Simulation summary

Task: estimate the PBEsol result for Al ad-cluster of 6 atoms on Cu(100) (minimum-energy configuration found, non-reacted with the surface) (remark: the same calculation in r2SCAN+rVV10 missed its lab check; a larger cell may hold a lower, longer shape).
Answer: binding energy per atom against isolated adatoms (positive if bound) 0.26 eV, energy to detach one atom as an isolated adatom 0.52 eV, energy per atom relative to the bulk metal -0.29 eV, binding energy per atom against free atoms (positive if bound) 4.10 eV, energy to split into adsorbed clusters of 4 and 2 atoms 0.57 eV and energy to split into adsorbed clusters of 3 and 3 atoms 0.82 eV

Q: What does PBEsol give for a 6-atom Ir cluster on bare AlN(10-10) (lowest form found, unreacted with the surface) (remark: the same calculation in r2SCAN+rVV10 missed its lab check; a larger cell may hold a lower, longer shape; the flat form isn't level)?
A: The binding energy per atom against isolated adatoms (positive if bound) is 1.92 eV, the energy to detach one atom as an isolated adatom is 2.96 eV, the energy per atom relative to the bulk metal is 1.94 eV, the binding energy per atom against free atoms (positive if bound) is 6.44 eV, the energy to split into adsorbed clusters of 4 and 2 atoms is 3.31 eV and the energy to split into adsorbed clusters of 3 and 3 atoms is 2.68 eV.

Task: estimate the r2SCAN+rVV10 result for Mn_3/m-HfO2(-111) (clean surface) (minimum-energy configuration found, non-reacted with the surface) (remark: this method missed its lab check; rests on an intact structure that is metastable against reacting with the surface).
Answer: binding energy per atom against isolated adatoms (positive if bound) 0.42 eV and energy to detach one atom as an isolated adatom 0.66 eV

Q: What does PBEsol give for a 6-atom Sb cluster on monolayer h-BN (lowest form found, unreacted with the surface) (remark: the same calculation in r2SCAN+rVV10 missed its lab check)?
A: The binding energy per atom against isolated adatoms (positive if bound) is 2.56 eV, the energy to detach one atom as an isolated adatom is 3.16 eV, the binding energy per atom against free atoms (positive if bound) is 2.61 eV, the energy to split into adsorbed clusters of 4 and 2 atoms is 1.42 eV and the energy to split into adsorbed clusters of 3 and 3 atoms is 3.10 eV.

Task: estimate the PBEsol result for Ag_2 cluster on graphene (minimum-energy configuration found, non-reacted with the surface) (remark: the same calculation in r2SCAN+rVV10 missed its lab check).
Answer: binding energy per atom against isolated adatoms (positive if bound) 1.05 eV, energy to detach one atom as an isolated adatom 2.11 eV, energy per atom relative to the bulk metal 1.93 eV and binding energy per atom against free atoms (positive if bound) 1.16 eV

Q: What does rev-vdW-DF2 give for Cu_4 adsorbed on TMS-functionalized α-cristobalite SiO2(101) (2.4 O-TMS and 2.4 OH groups per nm²) (minimum-energy configuration found, non-reacted with the surface) (remark: the same calculation in r2SCAN+rVV10 missed its lab check; an atom lies within the surface; may include a change of the surface itself; includes the cost of raising sunken adatoms to the surface)?
A: The binding energy per atom against isolated adatoms (positive if bound) is 1.43 eV and the energy to detach one atom as an isolated adatom is 2.22 eV.

Task: estimate the r2SCAN+rVV10 result for a 6-atom palladium cluster on oxygen-covered Ru(0001) (1/4 monolayer, hcp hollows, 2×2) (minimum-energy configuration found, non-reacted with the surface) (remark: this method missed its lab check; a larger cell may hold a lower, longer shape; rests on an intact structure that is metastable against reacting with the surface; the slab's magnetism may be an artefact).
Answer: binding energy per atom against isolated adatoms (positive if bound) 0.23 eV, energy to detach one atom as an isolated adatom 0.20 eV, binding energy per atom against free atoms (positive if bound) 3.92 eV, energy to split into adsorbed clusters of 4 and 2 atoms 0.54 eV and energy to split into adsorbed clusters of 3 and 3 atoms 0.38 eV

Q: What does rev-vdW-DF2 give for a 5-atom W cluster adsorbed on Si(111) whose top Si atoms each carry one CH3 (minimum-energy configuration found, non-reacted with the surface) (remark: the same calculation in r2SCAN+rVV10 missed its lab check; rests on an intact structure that is metastable against reacting with the surface)?
A: The binding energy per atom against isolated adatoms (positive if bound) is 4.56 eV, the energy to detach one atom as an isolated adatom is 6.65 eV and the energy to split into adsorbed clusters of 3 and 2 atoms is 7.13 eV.

Q: What does r2SCAN+rVV10 give for Ta_6 on clean Ti-terminated TiN(111) (minimum-energy configuration found, non-reacted with the surface) (remark: this method missed its lab check; a larger cell may hold a lower, longer shape; the program warned about an electronic state; the slab's magnetism may be an artefact)?
A: The binding energy per atom against isolated adatoms (positive if bound) is 1.07 eV and the energy to detach one atom as an isolated adatom is 1.74 eV.

Task: estimate the HSE06+D3(BJ)//r2SCAN+rVV10 result for W_4 on single-layer WS2 (minimum-energy configuration found, non-reacted with the surface) (remark: the same calculation in r2SCAN+rVV10 missed its lab check; rests on an intact structure that is metastable against reacting with the surface).
Answer: binding energy per atom against isolated adatoms (positive if bound) 2.79 eV, binding energy per atom against free atoms (positive if bound) 4.35 eV and energy to split into adsorbed clusters of 2 and 2 atoms 5.66 eV

Task: estimate the RPBE result for a 2-atom Ni cluster on Ti(0001) (lowest form found, unreacted with the surface) (remark: the same calculation in r2SCAN+rVV10 missed its lab check; the slab's magnetism may be an artefact).
Answer: binding energy per atom against isolated adatoms (positive if bound) 0.07 eV, energy to detach one atom as an isolated adatom 0.13 eV, energy per atom relative to the bulk metal -0.32 eV and binding energy per atom against free atoms (positive if bound) 4.45 eV

Task: estimate the HSE06+D3(BJ)//r2SCAN+rVV10 result for a 4-atom In cluster on bare MgO(100) (lowest form found, unreacted with the surface) (remark: the same calculation in r2SCAN+rVV10 missed its lab check).
Answer: binding energy per atom against isolated adatoms (positive if bound) 1.09 eV, binding energy per atom against free atoms (positive if bound) 2.02 eV and energy to split into adsorbed clusters of 2 and 2 atoms 1.92 eV